At the DFT-r2SCAN level, the Cl(i) defect in monoclinic O3W (P21/c) shows a Q_Bader(Cl), q = +3 of 1.16 e, a Q_Bader(Cl), q = +1 of 0.30 e and a Q_Bader(Cl), q = -1 of -0.50 e.

At the rev-vdW-DF2//r2SCAN+rVV10 level, (2,4-dimethylpentadienyl)(ethylcyclopentadienyl)ruthenium adsorbed on hydroxylated α-Al2O3(0001), with 15.3 bridging OH per nm² (coverage 0.73 per nm², intact) (remark: not checked against measurements) shows an adsorption energy (negative if bound) of -0.88 eV.

At the HSE06 ΔSCF on r2SCAN+rVV10 geometries level, a Hf atom (bonded to 3 N and 5 C) of gaseous (cyclopentadienyl)tris(dimethylamido)hafnium (HfCp(NMe2)3) (molecule in isolation) (remark: its lab check passed, but lacked some of these elements; its calibration, in a metal, may not carry over; less sure for a transition metal in a compound) shows a Hf 4f7/2 core ionization energy (vacuum-level reference, calibrated using one measured peak) of 20.39 eV.

At the PBEsol on r2SCAN geometries level, Y on In's site at the I1 stacking fault on (0001) in InN (P63mc) (charge 0) (remark: not checked against measurements) shows a ΔE_seg (site adjacent to the fault plane, nearest position, negative = segregation favored) of 0.010 eV and a ΔE_seg (most favorable site near the fault, negative = segregation favored) of 0.002 eV.